Formula  Case  Method  Remark  Segregation energy from its most stable site in bulk W (negative if bound) [eV]
C interstitial at the asymmetric Σ75 (3 -4 0)/(2 -11 10) grain boundary in bcc W (52.2°)  135 sites prescreened with a machine-learned potential, this one at rank 3 from the most stable, 0.66 solute atoms per square nanometre  RPBE  not checked against measurements  -2.35